## indium gallium zinc oxide (ZnInGaO4) (R3m), Fe_Zn, ordered model, charge +2, 4 unpaired electrons, no free-carrier scattering, 1e20 defects/cm³
PBEsol (partly with r2SCAN force constants) + T-matrix and Boltzmann transport results
remark: the same calculation in r2SCAN missed its lab check on dopants that give free carriers; the defect's scattering is probably a little low; leaves out scattering by the defect's spin or reorientation; the real, disordered material conducts heat much less well
average phonon-defect scattering rate at 0.5 THz: 0.038 ns⁻¹
average phonon-defect scattering rate at 1 THz: 0.53 ns⁻¹
average phonon-defect scattering rate at 1.5 THz: 4.4 ns⁻¹
average phonon-defect scattering rate at 2 THz: 110 ns⁻¹
average phonon-defect scattering rate at 3 THz: 39 ns⁻¹
average phonon-defect scattering rate at 4 THz: 55 ns⁻¹